First-principles data

With r2SCAN, we obtain for Pd2Bi2Te (space group Cmc21) an occupation n_4d per Pd atom of 9.3, a DOS-weighted average of E − E_F over occupied Pd 4d states of -3.15 eV, an occupation n_6s per Bi atom of 1.9, a DOS-weighted average of E − E_F over occupied Bi 6s states of -10.94 eV, an occupation n_6p per Bi atom of 3.0 and a DOS-weighted average of E − E_F over occupied Bi 6p states of -3.17 eV.

Calculations on HfZrZn2 (space group P4/mmm) with r2SCAN yield a λ_dip (reflectance) of 390 nm and a reflectivity at the dip wavelength of 47 %.

With r²SCAN+rVV10, we obtain for C12H22CoO6 (space group P-1) a site-resolved magnetic moment (Co) of 2.57 Bohr magnetons.

Calculations on Ba6As3P (space group P21/c) with r²SCAN+rVV10 yield an elastic constant C44 of 10.9 GPa, an elastic constant C55 of 0.9 GPa, an elastic constant C66 of 12.5 GPa, an elastic constant C15 of -0.5 GPa, an elastic constant C25 of 0.9 GPa and an elastic constant C35 of -0.8 GPa.

With r2SCAN, we obtain for NaAlSi3O8 (space group Pc) a calculated direct band gap of 5.78 eV.

With r2SCAN, we obtain for MgPd14As (space group Amm2) a magnitude of C_Q(As) of 39.4 MHz and a highest zero-field quadrupole resonance frequency of the As nuclei of 20.4 MHz.

With HSE06, we obtain for triclinic Tm2CuS2O14Te2 (space group No. 2) (remark: 4f levels left out) a calculated energy gap of 4.33 eV.

Calculations on tetragonal InRbTe2 (space group No. 140) with r²SCAN+rVV10 yield an effective mass of holes in the a–b plane of 0.75 m_0 and a hole eff. mass (c direction) of 1.1 m_0.

Calculations on monoclinic C9H9BrO3 (space group No. 4) with r²SCAN+rVV10 shifted to the HSE06 gap yield a direct absorption edge (α = 1 μm⁻¹) of 4.80 eV, a calculated absorption onset relative to the band gap of 0.20 eV, a direct absorption edge (α = 10 μm⁻¹) of 4.93 eV, an optical absorption coefficient for vertical transitions at a wavelength of 589 nm of 0.00 per μm and a theoretical maximum power conversion efficiency of a 0.5 μm thick solar cell from direct absorption of 0.0 %.

With r²SCAN+rVV10, we obtain for triclinic Cs2SiOS2 (space group No. 2) an electron effective mass along a direction 13° from [1−1−1] of 0.38 m_0, an electron effective mass m_e* at 11° from a of 0.48 m_0 and an electron effective mass along a direction 19° from [11−1] of 0.51 m_0.

With r2SCAN, we obtain for cubic Ag4SO4Te (space group No. 198) an occupation n_4d per Ag atom of 9.9, an occupied Ag 4d band center relative to the valence band maximum of -2.85 eV, an occupation n_5s per Te atom of 1.8, an occupied Te 5s band center relative to the valence band maximum of -10.87 eV, an occupation n_5p per Te atom of 4.6 and an occupied Te 5p band center relative to the valence band maximum of -2.16 eV.

Calculations on PdPt2Al2 (space group P4/mbm) with r2SCAN yield an unscreened plasma frequency of 5.62 eV, a root mean square (RMS) electron velocity on the Fermi surface of 8.44 ×10⁵ m/s, an electrical resistivity times electron MFP of 13.7 ×10⁻¹⁶ Ω m², a minimum unscreened plasma frequency of 4.91 eV, a largest principal plasma frequency of 6.82 eV and a best-axis ρλ of 8.67 ×10⁻¹⁶ Ω m².

With r2SCAN, we obtain for orthorhombic RuNiFeTa (space group No. 47) a Ta spin moment magnitude (with SOC) of 0.26 Bohr magnetons, a Fe spin moment magnitude (with SOC) of 2.66 Bohr magnetons, a Ni spin moment magnitude (with SOC) of 0.19 Bohr magnetons, a Ru spin moment magnitude (with SOC) of 0.31 Bohr magnetons and a total spin mag. moment incl. SO coupling of 2.65 μB per formula unit.

Calculations on tetragonal Zr5Si2Bi (space group No. 140) with r2SCAN yield an occupation n_4d per Zr atom of 3.2, a DOS-weighted average of E − E_F over occupied Zr 4d states of -1.58 eV, an occupation n_3p per Si atom of 2.9, a DOS-weighted average of E − E_F over occupied Si 3p states of -2.89 eV, an occupation n_6s per Bi atom of 1.5 and a DOS-weighted average of E − E_F over occupied Bi 6s states of -11.68 eV.

With r2SCAN, we obtain for MgB2S4O16 (space group C2/c) an electron effective mass of 0.64 m_0.

Calculations on FeNi5Cu2 (space group I4/mmm) with r2SCAN yield a reflectance at a wavelength of 450 nm of 64 %, a reflectance at a wavelength of 550 nm of 68 %, a reflectance at a wavelength of 633 nm of 71 % and a reflectance at a wavelength of 650 nm of 70 %.

With r²SCAN+rVV10 shifted to the HSE06 gap, we obtain for monoclinic Ac2TbNa3S6 (space group No. 12) a refractive index at 589 nm at 37° to the c axis of 2.20, a refractive index n along [010] at λ = 589 nm of 2.32 and a refractive index at 589 nm for light polarized at 47° to a of 2.32.

With r2SCAN, we obtain for Cr5Co6Ru (space group Cmmm) an unscreened plasma frequency of 4.15 eV, a root mean square (RMS) electron velocity on the Fermi surface of 3.63 ×10⁵ m/s, an electrical resistivity times electron MFP of 11.5 ×10⁻¹⁶ Ω m², a minimum unscreened plasma frequency of 3.95 eV, a largest principal plasma frequency of 4.41 eV and a best-axis ρλ of 10.1 ×10⁻¹⁶ Ω m².

With r²SCAN+rVV10, we obtain for rhombohedral HfSrAs2 (space group No. 160) a bare intraband plasma frequency ħω_p of 1.72 eV, a minimum unscreened plasma energy over polarizations of 1.16 eV, a first (lowest) plasmon energy of 0.47 eV, a width Δ(ħω) of the transparency band above the plasmon of 0.32 eV, a solar energy absorption of an opaque layer of 59 % and a luminous transmittance T_lum for a 10 nm thin film of 46 %.

Calculations on RbF3 (space group P212121) with r²SCAN shifted to the HSE06 gap yield an index of refraction for a-polarized light (589 nm) of 1.89, a refractive index n along [010] at λ = 589 nm of 1.95 and a n (E ∥ c, λ = 589 nm) of 1.53.

With r2SCAN, we obtain for edenharterite PbTlAs3S6 an electron DOS effective mass of 3.1 m_0, a CB effective density of states at room temperature of 1.4e+20 per cm³, a gap to the next-higher conduction band of 0.00 eV, a hole effective mass m_p* of 4.3 m_0, a valence-band density-of-states effective mass of 6.1 m_0 and a N_v at room temperature of 3.8e+20 per cm³.

Calculations on cubic Cr3V3C (space group No. 227) with r2SCAN yield a shear modulus of 137 GPa, a Young's modulus of elasticity of 350 GPa, a Poisson's ratio of 0.27, a D_calc of 6.65 g/cm3, a bulk modulus −V(∂P/∂V) of 258 GPa and an elastic anisotropy (universal index) of 0.01.

With r2SCAN, we obtain for HfMn6Ge6 (space group P6/mmm) a formation energy of -0.26 eV per atom.

Calculations on monoclinic FeNbTi3 (space group No. 12) with r2SCAN yield a density of states at the Fermi energy of 0.76 per eV per atom.

With r2SCAN, we obtain for trigonal GaBaSiH (space group No. 156) a m_n* parallel to the (001) plane of 0.28 m_0 and an effective mass of electrons along the crystallographic c axis of 0.97 m_0.

With r²SCAN shifted to the HSE06 gap, we obtain for triclinic NaSc3H14P8O24 (space group No. 2) a static refractive index n(0) of 1.58, a high-frequency dielectric constant ε_∞ of 2.50, a refractive index at 589 nm of 1.60, a Δn (long-wavelength limit) of 0.044, a birefringence at 589 nm of 0.046 and an Abbe number V_d of 64.

Calculations on orthorhombic AgO2F (space group No. 20) with r2SCAN yield a formation energy of -0.53 eV per atom.

Calculations on tetragonal ZnPt4Pd4 (space group No. 139) with r2SCAN yield a formation energy of -0.17 eV per atom.

Calculations on FeCo5Pt6 (space group Immm) with r2SCAN yield a Fe spin moment magnitude (with SOC) of 3.37 Bohr magnetons, a Co spin moment magnitude (with SOC) of 2.19 Bohr magnetons, a Pt spin moment magnitude (with SOC) of 0.38 Bohr magnetons and a total spin mag. moment incl. SO coupling of 15.85 μB per formula unit.

Calculations on Y2Pt3InSi4 (space group P-4m2) with r2SCAN yield a formation energy of -0.96 eV per atom.

With r²SCAN+rVV10, we obtain for triclinic C26H24Br2CoN4O8 (space group No. 2) a paramagnetic Curie temperature θ_p of -0.071 K.

Calculations on AgZnCo4Se8 (space group F-43m) with r2SCAN yield a net spin moment of 0.00 μ_B/atom.